Computed values

formula & case & theory & remark & result \\
\hline
amorphous In-Ga-Zn-O (In:Ga:Zn = 1:3:6) & O atom (neighbours Ga at 1.90 Å (which has 5 O), Zn at 1.91 Å (3 O), Zn at 2.08 Å (5 O), In at 2.63 Å (7 O); 2.97 Å from the defect) at interstitial H (charge -1; as H on metal; nearest metals Zn at 1.6 Å, Zn at 1.8 Å, Ga at 2.5 Å, Zn at 3.1 Å and In at 3.2 Å) & LAK ΔSCF on r2SCAN geometries & not checked against measurements; a learned potential made the glass; usually not the lowest form at this charge; without the cell's charged background, about 0.2 eV higher per unit of positive charge & O 1s core-level shift (CLS) from the mean O binding energy in the pristine film -0.78 eV \\
amorphous In-Ga-Zn-O (In:Ga:Zn = 2:1:2) & O atom (of a hydroxyl; neighbours Ga at 2.10 Å (which has 5 O), Zn at 2.14 Å (5 O), In at 2.19 Å (6 O); H at 0.971 Å; 0.97 Å from the defect) at interstitial H (charge -1; as a hydroxyl; nearest metals Ga at 2.3 Å, Ga at 2.5 Å, Ga at 2.6 Å, Zn at 2.6 Å and In at 2.6 Å) & LAK ΔSCF on r2SCAN geometries & a learned potential made the glass; metals trap two of the electrons, and in HSE06 such forms are almost never as stable as charge +1; includes a lasting rearrangement of the glass; without the cell's charged background, about 0.2 eV higher per unit of positive charge & O 1s core-level shift (CLS) from the mean O binding energy in the pristine film 1.40 eV \\
alpha-quartz silica & Zr–Mg complex (Zr$_\text{Si}$–Mg$_\text{Si}$), charge -2, atom: O with 1 Zr at 1.84 Å and 1 Mg at 1.92 Å, 1.8 Å from the defect & PBEsol ΔSCF on r2SCAN geometries & such values missed their lab check & O 1s core-electron binding energy shift (ΔCEBE) relative to the pristine lattice -4.74 eV \\
single-layer WS$_2$ with an amorphous HfO$_2$ overlayer & O atom (bonded to 1 O at 1.44 Å and 3 Hf at 2.30 to 2.32 Å; 1.4 Å from the defect's centre; 3.2 Å into the amorphous HfO2 from the interface) at an O dangling bond (backed by one Hf) (charge +1; 2.5 Å into the amorphous HfO2 from the interface) in a stack & r2SCAN ΔSCF on HSE06+D3(BJ) geometries & atoms' shifts narrowly missed their lab check; one small model of the interface; atoms move off their sites & defect-induced shift in the O 1s binding energy of the same atom 3.04 eV \\
cubic scandium oxide & H–vacancy complex (H$_\text{i}$–V$_\text{O}$), charge -1, atom: O with 4 Sc at 2.02 to 2.12 Å, 2.3 Å from the defect & PBEsol ΔSCF on r2SCAN geometries & such values missed their lab check & O 1s core-electron binding energy shift (ΔCEBE) relative to the pristine lattice -0.38 eV \\
m-HfO$_2$(001) on a-SiO$_2$ & O atom (bonded to 3 Si at 1.73 to 1.89 Å; 5.3 Å from the defect's centre; 2.9 Å into the amorphous SiO2 from the interface) at an O vacancy (charge +2; 3.4 Å into the amorphous SiO2 from the interface) in a stack & HSE06 ΔSCF & atoms' shifts narrowly missed their lab check; one small model of the interface; atoms move off their sites; includes this model's interface dipole & O 1s CLS vs. the average BE in the defect-free m-HfO$_2$ interior 4.37 eV \\
amorphous In2O3 & O atom (of those within 4 Å) whose 1s level changes most at an O vacancy holding two H (charge 0) & HSE06 ΔSCF on r2SCAN geometries & not checked against measurements; a learned potential made the glass; some sites aren't minima in HSE06; some sites include a lasting rearrangement of the glass & mean shift in O 1s core-electron binding energy (ΔCEBE) across 7 sites, measured from the oxygen average in the defect-free film -0.04 eV; ΔBE(O 1s) relative to the O mean in the defect-free film (min of 7 sites) -0.35 eV; maximum ΔE$_B$(O 1s) over 7 sites, referenced to the mean for O in the defect-free film 0.25 eV; 1σ spread of the O 1s core-level binding-energy shift over 7 sites 0.23 eV; O 1s core-level shift (CLS) averaged over the 3 sites with 3 In as bonded neighbours and referenced to the mean O binding energy in the defect-free film -0.25 eV; O 1s core-level shift (CLS) averaged over the 4 sites with 4 In as bonded neighbours and referenced to the mean O binding energy in the defect-free film 0.11 eV \\
amorphous In-Ga-Zn-O (In:Ga:Zn = 2:3:1) & O atom (of those within 4 Å) whose 1s level changes most at an O vacancy (charge 0) & HSE06 ΔSCF on r2SCAN geometries & not checked against measurements; a learned potential made the glass; some sites may ionize in a larger cell; some sites include a lasting rearrangement of the glass & chemical shift of the O 1s binding energy with respect to its average in the defect-free film, averaged over the 3 O atoms bound to 3 In and 1 Zn -0.46 eV; chemical shift of the O 1s binding energy with respect to its average in the defect-free film, averaged over the 5 O atoms bound to 1 In and 2 Ga -0.20 eV; ΔE$_B$(O 1s) relative to the O average in the defect-free film (mean of the 4 sites coordinated to 1 In, 1 Ga and 1 Zn) -0.51 eV \\
amorphous Al$_2$O$_3$ film on amorphous In$_3$GaZn$_2$O$_8$ & O atom (bonded to 1 W at 1.77 Å and 1 Zn at 2.22 Å with an angle of 101°; bonded to the added W; 6.4 Å into the amorphous In3GaZn2O8 from the other interface) at W on In's site with added H (charge +4; 7.1 Å into the amorphous In3GaZn2O8 from the interface) in a stack & HSE06 ΔSCF & atoms' shifts narrowly missed their lab check; one small model of the interface; includes a wider rearrangement of the stack & defect-induced shift in the O 1s binding energy of the same atom 2.18 eV \\
amorphous HfO$_2$ film on amorphous Al$_2$O$_3$ & O atom (bonded to 3 Hf at 2.03 to 2.18 Å; 3.8 Å from the defect's centre; 3.9 Å into the amorphous HfO2 from the interface) at an O vacancy (charge -2; 0.5 Å into the amorphous HfO2 from the interface) in a stack & PBEsol ΔSCF on HSE06 geometries & atoms' shifts narrowly missed their lab check; one small model of the interface; includes a wider rearrangement of the stack & O 1s chemical shift from the average binding energy in the bulk-like region of the amorphous HfO$_2$ in the absence of the defect -0.37 eV; O 1s initial-state shift with respect to the average binding energy in the interior of the amorphous HfO$_2$ without the defect -0.19 eV; screening contribution to the O 1s binding-energy shift with respect to the average inside the a-HfO$_2$ without the defect -0.18 eV \\
HfO2/SiO2 on Si0.75Ge0.25(001) strained to Si & O atom (bonded to 2 Si at 1.60 to 1.62 Å with an angle of 163°; 3.5 Å from the defect's centre; 2.6 Å into the amorphous SiO2 from the Si0.75Ge0.25/SiO2 interface at the channel's lower face) at a Si dangling bond (backed by two Ge and one Si) with P in place of the Si (charge 0; 0.5 Å into the Si0.75Ge0.25 from the Si0.75Ge0.25/SiO2 interface at the channel's lower face) in a stack & r2SCAN ΔSCF on HSE06 geometries & atoms' shifts narrowly missed their lab check; one small model of the interface; the alloy is an ordered stand-in & defect-induced shift in the O 1s binding energy of the same atom -0.15 eV \\
metal–insulator–metal stack of o-Hf$_{0.5}$Zr$_{0.5}$O$_2$ and two W(001) contacts, enriched in oxygen by 6.0 atoms per nm² & O atom (bonded to 1 Si at 1.70 Å, 2 Hf at 2.19 to 2.28 Å and 1 Zr at 2.33 Å; bonded to the added Si; 4.4 Å into the orthorhombic Hf0.5Zr0.5O2 from the electrode's outer plane that the polarization points towards) at Si on Zr's site (3.5 Å into the orthorhombic Hf0.5Zr0.5O2 from the electrode's outer plane that the polarization points towards) in a stack & PBEsol ΔSCF on r2SCAN geometries & atoms' shifts narrowly missed their lab check; one small model of the interface; the stack has a lower, rebuilt form; atoms move off their sites; the shift's zero is unsure by a few tenths of an eV & O 1s core-level shift vs. the average line 3–5.5 Å from the metal in pristine orthorhombic Hf$_{0.5}$Zr$_{0.5}$O$_2$ 1.63 eV; initial-state part of the O 1s shift (relative to the mean line 3 to 5.5 Å from the metal in the orthorhombic Hf0.5Zr0.5O2 without the defect) 1.14 eV; final-state (screening) part of the O 1s shift (relative to the mean line 3 to 5.5 Å from the metal in the orthorhombic Hf0.5Zr0.5O2 without the defect) 0.49 eV \\
Ga$_2$O$_3$ in the amorphous state & O atom (neighbours Ga at 1.85 Å (which has 5 O), Ga at 1.89 Å (5 O), Ga at 1.97 Å (4 O); 2.64 Å from the defect) at interstitial H (charge -1; as H on metal; nearest metals Ga at 1.6 Å, Ga at 2.5 Å, Ga at 3.0 Å, Ga at 3.2 Å and Ga at 3.3 Å) & r2SCAN ΔSCF & not checked against measurements; a learned potential made the glass; usually not the lowest form at this charge; includes a lasting rearrangement of the glass; without the cell's charged background, about 0.2 eV higher per unit of positive charge & O 1s core-level shift (CLS) from the mean O binding energy in the pristine film -0.57 eV \\
amorphous Ga-Zn mixed oxide with a molar Ga-to-Zn ratio of 1:2 & O atom (neighbours Zn at 1.92 Å (which has 4 O), Zn at 1.93 Å (4 O), Zn at 2.02 Å (3 O), Zn at 2.06 Å (5 O); 3.53 Å from the defect) at an O vacancy (charge 0; the missing O was bonded to 1 Ga and 3 Zn; nearest metals Zn at 1.7 Å, Zn at 1.8 Å, Zn at 1.9 Å, Ga at 3.0 Å and Zn at 3.2 Å) & LAK ΔSCF on r2SCAN geometries & not checked against measurements; a learned potential made the glass; includes a lasting rearrangement of the glass & O 1s core-level shift (CLS) from the mean O binding energy in the pristine film -0.81 eV \\
amorphous HfO2 on monolayer WSe2 & O atom (bonded to 1 H at 0.96 Å and 2 Hf at 2.07 to 2.19 Å; 2.6 Å from the defect's centre; 1.6 Å into the amorphous HfO2 from the interface) at interstitial H (charge -1; 1.2 Å into the amorphous HfO2 from the interface) in a stack & HSE06 ΔSCF on HSE06+D3(BJ) geometries & atoms' shifts narrowly missed their lab check; one small model of the interface & defect-induced shift in the O 1s binding energy of the same atom -0.56 eV \\
amorphous SiO$_2$ with an orthorhombic Hf$_{0.5}$Zr$_{0.5}$O$_2$(100) overlayer & O atom (bonded to 1 H at 1.01 Å, 1 Si at 1.71 Å and 1 Zr at 2.25 Å; bonded to the added H; 0.4 Å into the amorphous SiO2 from the interface) at an O vacancy with added 2 H (charge +4; 0.4 Å into the amorphous SiO2 from the interface) in a stack & r2SCAN ΔSCF on HSE06 geometries & atoms' shifts narrowly missed their lab check; one small model of the interface; the alloy is an ordered stand-in; the passivant doesn't stay bonded at the defect & defect-induced shift in the O 1s binding energy of the same atom 3.16 eV \\
amorphous In-Zn mixed oxide with a molar In-to-Zn ratio of 1:1 & O atom (of a hydroxyl; neighbours Zn at 2.08 Å (which has 4 O), In at 2.25 Å (5 O), In at 2.39 Å (6 O); H at 1.002 Å; 1.0 Å from the defect) at interstitial H (charge -1; as a hydroxyl; nearest metals In at 2.6 Å, Zn at 2.6 Å, In at 2.6 Å, In at 2.9 Å and Zn at 2.9 Å) & LAK ΔSCF on r2SCAN geometries & a learned potential made the glass; metals trap two of the electrons, and in HSE06 such forms are almost never as stable as charge +1; includes a lasting rearrangement of the glass; without the cell's charged background, about 0.2 eV higher per unit of positive charge & O 1s core-level shift (CLS) from the mean O binding energy in the pristine film 1.24 eV \\
HfSiO4 on Si(001) & O atom (bonded to 1 Si at 1.62 Å and 2 Hf at 2.21 to 2.30 Å; 2.2 Å from the defect's centre; 5.3 Å into the amorphous HfSiO4 from the interface) at an O vacancy (charge 0; 5.7 Å into the amorphous HfSiO4 from the interface) in a stack & r2SCAN ΔSCF on HSE06 geometries & atoms' shifts narrowly missed their lab check; one small model of the interface & O 1s chemical shift from the average binding energy in the bulk-like region of the amorphous HfSiO$_4$ in the absence of the defect -0.58 eV \\
bare In$_{0.5}$Ga$_{0.5}$As (110) substrate & O atom (in O2; bonded to O, and to Ga of the surface) of reacted O3 (split into O2 (on As and Ga) and O (on As and Ga)), adsorbed at an areal density of 0.69/nm² & PBEsol ΔSCF on r2SCAN+rVV10 geometries & not checked against measurements; the alloy is an ordered stand-in; other products may be lower; less sure, as electrons probably drifted into a level that the hole pulls down & O 1s BE shift relative to gas-phase O$_3$, O bonded to 2 O -11.24 eV \\
amorphous In-Ga mixed oxide with a molar In-to-Ga ratio of 1:1 & O atom (neighbours In at 2.04 Å (which has 5 O), In at 2.07 Å (5 O), In at 2.10 Å (5 O); 2.58 Å from the defect) at an O vacancy (charge +2; the missing O was bonded to 3 In and 1 Ga; nearest metals In at 2.4 Å, In at 2.5 Å, Ga at 2.7 Å, In at 2.7 Å and Ga at 3.2 Å) & HSE06 ΔSCF on r2SCAN geometries & not checked against measurements; a learned potential made the glass; the structure isn't a minimum in HSE06; without the cell's charged background, about 0.2 eV higher per unit of positive charge & O 1s core-level shift (CLS) from the mean O binding energy in the pristine film -0.15 eV \\
m-zirconia & Ti–Sc complex (Ti$_\text{Zr}$–Sc$_\text{Zr}$), charge -1, atom: O with 1 Ti at 1.83 Å, 1 Sc at 2.16 Å and 1 Zr at 2.19 Å, 1.8 Å from the defect & PBEsol ΔSCF on r2SCAN geometries & such values missed their lab check & O 1s BE shift referenced to the same crystallographic site in the pristine host -0.16 eV; ΔE$_B$(O 1s) relative to the perfect-crystal O site average -0.39 eV \\
HfO$_2$($\bar{1}$11) (monoclinic, hydroxylated, 2.3 terminal OH nm⁻² + 2.3 bridging OH nm⁻²) & O atom (in C10H14IrO4; bonded to C and Ir; one of 3 alike) of the adsorbed product of the step O-H* + Ir(acac)3 → O-Ir(acac)2* + Hacac, adsorbed at an areal density of 0.76/nm² & HSE06 ΔSCF on r2SCAN+rVV10 geometries & not checked against measurements; the product may have lower forms & core-level O 1s binding-energy shift (relative to O bonded to C and Ir in gaseous Ir(acac)3) 0.33 eV \\
amorphous In-Ga-Zn-O (In:Ga:Zn = 1:3:2) & O atom (neighbours Zn at 1.98 Å (which has 5 O), In at 2.05 Å (5 O), In at 2.14 Å (6 O), In at 2.21 Å (6 O)), quenched structure 6, no defects & LAK ΔSCF on r2SCAN geometries & not checked against measurements; a learned potential made the glass & O 1s core-level shift (CLS) from the mean O binding energy in the pristine film -0.22 eV \\
gallium nitride & O–Be complex (O$_\text{N}$–Be$_\text{Ga}$), charge 0, atom: O with 3 Ga at 1.95 Å and 1 Be at 2.34 Å, part of the defect & HSE06 ΔSCF on r2SCAN geometries & such values missed their lab check & O 1s binding energy minus that of oxygen substituting for nitrogen in charge state +1 -0.98 eV \\